Simulation summary

Crystal, Symmetry, Case, Functional, Result
CdBeSe2, I-42d, temperature: 300, Boltzmann equation in r2SCAN, "average κL (r2SCAN, 300 K) 7.2 W/(m·K); smallest principal value of the lattice thermal conductivity tensor at room temperature from the Boltzmann transport equation with r²SCAN 6.28 W/(m·K); r2SCAN Boltzmann-transport lattice thermal conductivity anisotropy (highest/lowest direction) at room temperature 1.22; average phonon linewidth-to-frequency ratio at room temperature from the Boltzmann transport equation with r2SCAN 0.92 %; Wigner coherence term as a fraction of the total lattice thermal conductivity at room temperature (r2SCAN, Boltzmann transport) 1.54 %"
ZrPd, Cmcm, -, "PBEsol, harmonic", "softest optical mode frequency at q = 0 in GGA-PBEsol (negative if unstable) 106 cm⁻¹; highest Γ-point phonon frequency without LO-TO splitting (PBEsol) 185 cm⁻¹; min ωph(q) over cell-doubling q (PBEsol, < 0 if imaginary) -31 cm⁻¹; largest imaginary phonon frequency from PBEsol (shown as negative, 0 if none) -31 cm⁻¹; ω_max (PBEsol phonons) 207 cm⁻¹"
CsCl-type MoTa, -, -, "Ziman's formula (on r2SCAN's electron-phonon coupling, with PBEsol's spin-orbit correction)", "d ln ρe-ph/dT at room temperature (r2SCAN, SOC-corrected where applicable) 0.370 % per K"
monoclinic GaS3Sc4, "C2/m, no. 12", -, r2SCAN, resistivity ρ at 300 K 35.5 μΩ-cm